First-principles data

Task: estimate the HSE06 result for ZrNiAuAl in P-3m1.
Answer: wavenumber of the lowest-lying optical phonon at the Brillouin zone centre (negative if imaginary) 90.16 cm^-1

Q: What does PET-OMAD-S (machine-learned potential) give for Ir3In2Al in P4/mmm?
A: The V/N is 15.5 A^3/atom.

Task: estimate the AM05 result for Ba2AgCuAs2 in P-6m2.
Answer: density of states within about 0.2 eV of the Fermi energy 0.077 states/eV per atom

Q: What does LDA give for Fe4TiSi3 in P4/mmm?
A: The V/N is 10.4 A^3/atom.

Q: What does PBEsol give for LiPr2S3H in Immm?
A: The V/N is 17.5 A^3/atom.

Task: estimate the r2SCAN result for SrZn3Al in I4mm.
Answer: cell length a 4.397 Å, lattice constant c 10.61 Å, crystal density 5.033 g/cm³ and mean NN distance 2.735 Å

Q: What does rVV10 give for HfSnS4 in P3m1 (+4.5% uniaxial strain along [1-100], other dimensions held)?
A: The strain energy E_s is 17.24 meV/atom and the stress along the uniaxial loading direction (positive for tension) is 5.030 GPa.

Task: estimate the HSEsol+SOC result for Lu2HfO5 in Cmcm.
Answer: computed direct band gap 5.731 eV

Measurements on Ga2O3 (C2/m) find a formation enthalpy of -260.3 kcal/mol (β, 298 K).
Task: estimate the HSE06 result for β-Ga2O3 in C2/m (remark: doubtful: it includes the strain energy of another functional's geometry).
Answer: E_f -1.96 eV per atom

Q: What does HSE06 give for CsVP2 in Fd-3m?
A: The V/N is 31.9 A^3/atom.

Q: What does PBEsol give for cubic perovskite BaMoO3 in Pm-3m (-3% uniaxial strain along [111])?
A: The V/N is 12.8 A^3/atom.

Task: estimate the r2SCAN result for AlB2PAs2 in Imm2 (+1.2% uniaxial strain along [010]).
Answer: cell length a 3.518 Å, unit-cell parameter b 10.68 Å, lattice constant c 5.075 Å, crystal density 3.994 g/cm³, mean NN distance 2.085 Å and minimum first-shell coordination distance d_min of Al 2.308 Å

Task: estimate the LAK result for BaLaZn2Ga2 in P-3m1.
Answer: density of states within about 0.2 eV of the Fermi energy 0.391 states/eV per atom

Task: estimate the vdW-DF3-opt2 result for Pb2ZnO2Cl2 in C2/m.
Answer: V/N 20.0 A^3/atom

Q: What does HSE06 give for LiMoOsAl in F-43m (+2.4% biaxial strain in the (001) plane, other dimensions held)?
A: The computed energy band gap is 0.00 eV.

Q: What does HSE06+D3(BJ) give for MoReS3Te in P3m1?
A: The V/N is 17.7 A^3/atom.

Q: What does LDA give for Pb2CdSe2Te in P-3m1?
A: The E_f is -0.43 eV per atom.

Task: estimate the WC result for WGe in P4/nmm.
Answer: V/N 15.3 A^3/atom

Q: What does r2SCAN give for MgZnCdGe3As6 in P1?
A: The E_f is -0.19 eV per atom.

Task: estimate the r2SCAN result for Cs2TeSOF4 in Cm.
Answer: V/N 22.7 A^3/atom

Q: What does LDA give for Zn2SnTe4 in I-4?
A: The bulk modulus B is 37 GPa.

Task: estimate the rev-vdW-DF2 result for TaNb2Mo5 in I4/mmm (-0.5% biaxial strain in the (001) plane).
Answer: V/N 16.4 A^3/atom

Task: estimate the PET-MAD-S 1.6+D3(BJ) (machine-learned potential) result for RbNaCdTe2 in I-4m2.
Answer: V/N 33.5 A^3/atom

Q: What does vdW-DF2 give for YScO2H2 in P-4m2?
A: The CBM effective mass is 1.01 m_0.